La₂O₅C [Ama2], holes
functional: HSE06+SOC
S (300 K, doping 1e+18 cm⁻³): 670 uV/K
S (300 K, doping 1e+19 cm⁻³): 472 uV/K
S (300 K, doping 1e+20 cm⁻³): 275 uV/K
S (300 K, doping 1e+21 cm⁻³): 94 uV/K

GeAsSe [Pnna], holes
functional: HSE06+SOC
S (300 K, doping 1e+18 cm⁻³): 666 uV/K
S (300 K, doping 1e+19 cm⁻³): 468 uV/K
S (300 K, doping 1e+20 cm⁻³): 275 uV/K
S (300 K, doping 1e+21 cm⁻³): 103 uV/K

monoclinic InVO4 [C2/m], electrons
functional: HSE06+SOC
S (300 K, doping 1e+18 cm⁻³): -662 uV/K
S (300 K, doping 1e+19 cm⁻³): -464 uV/K
S (300 K, doping 1e+20 cm⁻³): -270 uV/K
S (300 K, doping 1e+21 cm⁻³): -93 uV/K

CuInHfS4 [Imma], holes
functional: r2SCAN+SOC
remark: The undoped crystal's own electrons and holes change the coefficient by 10 μV/K or more up to 10¹⁸ per cm³ at 600 K and up to 10¹⁹ at 900 K, and the second set's often at heavier doping and lower temperature too. Those values, of which some even have their sign reversed, hang on the gap, and on giving electrons and holes the same relaxation time. r2SCAN usually makes a gap too narrow. HSE06 gives these bands a gap of 1.29 eV
S (300 K, doping 1e+18 cm⁻³): 571 uV/K
S (300 K, doping 1e+19 cm⁻³): 378 uV/K
S (300 K, doping 1e+20 cm⁻³): 214 uV/K
S (300 K, doping 1e+21 cm⁻³): 92 uV/K

MgB₄ [Pnma], mobile electrons
functional: HSE06+SOC
S (300 K, doping 1e+18 cm⁻³): -565 uV/K
S (300 K, doping 1e+19 cm⁻³): -368 uV/K
S (300 K, doping 1e+20 cm⁻³): -180 uV/K
S (300 K, doping 1e+21 cm⁻³): -47 uV/K

Cu₂C₃S₃ [P1̄], mobile electrons
functional: r2SCAN+SOC
remark: The undoped crystal's own electrons and holes change the coefficient by 10 μV/K or more up to 10²¹ per cm³ at 300 K, up to 10²¹ at 600 K and up to 10²¹ at 900 K, and the second set's often at heavier doping and lower temperature too. Those values hang on the overlap, and on giving electrons and holes the same relaxation time. r2SCAN can close a real gap. HSE06 gives these bands no gap
S (300 K, doping 1e+18 cm⁻³): -21 uV/K
S (300 K, doping 1e+19 cm⁻³): -21 uV/K
S (300 K, doping 1e+20 cm⁻³): -21 uV/K
S (300 K, doping 1e+21 cm⁻³): -16 uV/K

PbAgSm [P6₃mc], mobile electrons
functional: r2SCAN+SOC
remark: The undoped crystal's own electrons and holes change the coefficient by 10 μV/K or more up to 10²¹ per cm³ at 300 K, up to 10²¹ at 600 K and up to 10²¹ at 900 K, and the second set's often at heavier doping and lower temperature too. Those values hang on the overlap, and on giving electrons and holes the same relaxation time. r2SCAN can close a real gap. In the DFT code and without spin-orbit coupling, HSE06 gives these bands no gap
S (300 K, doping 1e+18 cm⁻³): -19 uV/K
S (300 K, doping 1e+19 cm⁻³): -19 uV/K
S (300 K, doping 1e+20 cm⁻³): -19 uV/K
S (300 K, doping 1e+21 cm⁻³): -20 uV/K

AlBiTeO₆ [P312], mobile electrons
functional: r2SCAN+SOC
S (300 K, doping 1e+18 cm⁻³): -458 uV/K
S (300 K, doping 1e+19 cm⁻³): -265 uV/K
S (300 K, doping 1e+20 cm⁻³): -114 uV/K
S (300 K, doping 1e+21 cm⁻³): -40 uV/K

CaS2O7 [P-1], electrons
functional: HSE06+SOC
S (300 K, doping 1e+18 cm⁻³): -434 uV/K
S (300 K, doping 1e+19 cm⁻³): -242 uV/K
S (300 K, doping 1e+20 cm⁻³): -84 uV/K

ordered CuAlSe₀.₅S₁.₅ [C2], holes
functional: r2SCAN+SOC
S (300 K, doping 1e+18 cm⁻³): 538 uV/K
S (300 K, doping 1e+19 cm⁻³): 344 uV/K
S (300 K, doping 1e+20 cm⁻³): 176 uV/K
S (300 K, doping 1e+21 cm⁻³): 86 uV/K

GaGeS [R3̄m], mobile electrons
functional: HSE06+SOC
S (300 K, doping 1e+18 cm⁻³): -271 uV/K
S (300 K, doping 1e+19 cm⁻³): -106 uV/K
S (300 K, doping 1e+20 cm⁻³): -32 uV/K

AuCuS₄ [P2/c], mobile electrons
functional: HSE06+SOC
S (300 K, doping 1e+18 cm⁻³): -493 uV/K
S (300 K, doping 1e+19 cm⁻³): -312 uV/K
S (300 K, doping 1e+20 cm⁻³): -186 uV/K
S (300 K, doping 1e+21 cm⁻³): -60 uV/K